First-principles data

## 4H-SiC (P63mc) with N on 2.08% of the Si sites (1.0×10²¹ cm⁻³), periodic array of neutral dopants, site beside 4 C (hexagonal), at the undoped r2SCAN lattice, site symmetry 3m, no spin-orbit coupling
LAK on r2SCAN geometries results
remark: not checked against measurements; another form is close in energy, and other methods may prefer it
share of the conduction band edge on N: 1.8 %
spin splitting of the conduction band edge (minority minus majority): 0.014 eV

## diamond (Fd-3m structure) in which nitrogen substitutes for 1.56% of the carbon atoms (2.8×10²¹ impurities per cubic centimeter), periodic array of neutral dopants, at the undoped r2SCAN lattice, site symmetry 3m, no spin-orbit coupling
TASK on r2SCAN geometries results
remark: not checked against measurements
share of the conduction band edge on N: 5.0 %
spin splitting of the conduction band edge (minority minus majority): -0.258 eV

## P-4m2 Si₃Ge with 7.5×10²⁰ N atoms/cm³ occupying 6.25% of the Ge positions, ordered alloy, periodic array of neutral dopants, at the undoped r2SCAN lattice, site symmetry m, no spin-orbit coupling
LAK on r2SCAN geometries results
remark: not checked against measurements; another form is close in energy, and other methods may prefer it
share of the conduction band edge on N: 3.2 %
spin splitting of the conduction band edge (minority minus majority): -0.173 eV

## Si3Ge (P-4m2) with N on 2.08% of the Si sites (7.5×10²⁰ cm⁻³), ordered alloy, periodic array of neutral dopants, site beside 4 Si, at the undoped r2SCAN lattice, site symmetry m, no spin-orbit coupling
LAK on r2SCAN geometries results
remark: not checked against measurements
share of the conduction band edge on N: 0.0 %
spin splitting of the conduction band edge (minority minus majority): 0.009 eV

## SiGe (F-43m) with N replacing 3.7% of the Ge atoms (8.7×10²⁰ cm⁻³), ordered alloy, periodic array of neutral dopants, at the undoped r2SCAN lattice, site symmetry 3m, no spin-orbit coupling
HSE06 on r2SCAN geometries results
remark: not checked against measurements; another form is close in energy, and other methods may prefer it
share of the conduction band edge on N: 2.6 %
spin splitting of the conduction band edge (minority minus majority): 0.124 eV

## Si3Ge (P-4m2) with N on 4.17% of the Si sites (1.5×10²¹ cm⁻³), ordered alloy, periodic array of neutral dopants, site beside 4 Si, at the undoped r2SCAN lattice, site symmetry m, no spin-orbit coupling
LAK on r2SCAN geometries results
remark: not checked against measurements; another form is close in energy, and other methods may prefer it
share of the conduction band edge on N: 0.0 %
spin splitting of the conduction band edge (minority minus majority): 0.017 eV

## crystalline silicon (Fd-3m) with 7.7×10²⁰ cm⁻³ of nitrogen impurities occupying 1.56% of the lattice sites, periodic array of neutral dopants, at the undoped r2SCAN lattice, site symmetry 3m, no spin-orbit coupling
r²SCAN results
remark: not checked against measurements; another form is close in energy, and other methods may prefer it
share of the conduction band edge on N: 4.4 %
spin splitting of the conduction band edge (minority minus majority): -0.150 eV